Calculated properties

## romarchite (tin(II) oxide), two-dimensional structure, 4 layers
DFT-LDA results
electron affinity χ: 3.91 eV
expt.: SnO (P4/nmm): electron affinity = 3.8 eV (printed film about 4 nm thick, UPS)

## ordered InSe₀.₅S₀.₅ in R3m, no. 160, two-dimensional structure, 4 layers
PBE+D3(BJ) results
remark: doubtful
electron affinity χ: 4.53 eV

## ordered Mg₀.₅Zn₀.₅O(101̄0) surface in R3̄m, no. 166, 5.2 Å film
r2SCAN meta-GGA results
electron affinity χ: 2.98 eV

## GeZrO₄(010) surface in Cmmm, no. 65, 6.7 Å film
HSE06@PBE results
electron affinity χ: 5.12 eV

## WS2, neutral S-on-W antisite in a sheet, 36-atom cell
DFT-LDA results
electron affinity χ: 5.04 eV

## CrSBr in Pmmn, sheet, 2 layers
r2SCAN meta-GGA results
electron affinity χ: 5.49 eV

## LiAgTa₂Te₆(010) surface in C2/m, no. 12, 7.3 Å film
r2SCAN meta-GGA results
electron affinity χ: 4.87 eV

## W₃S₅Se in Cm, no. 8, two-dimensional structure, 2 layers
PBE+D3(BJ) results
remark: doubtful
electron affinity χ: 3.61 eV

## ordered In₀.₅Al₀.₅N(112̄0) surface in R3m, no. 160, 6.7 Å film
DFT (PBE) results
electron affinity χ: 4.30 eV

## ordered Sn₀.₅Ge₀.₅Te, two-dimensional structure
HSE06 hybrid DFT results
remark: doubtful
electron affinity χ: 3.43 eV

## Zr2TiSnN4Cl4 in Fmm2, sheet, 3 layers
DFT-LDA results
remark: doubtful
electron affinity χ: 5.61 eV

## GePtS2Se2 in P2/m, sheet, 2 layers
DFT (PBEsol) results
electron affinity χ: 4.88 eV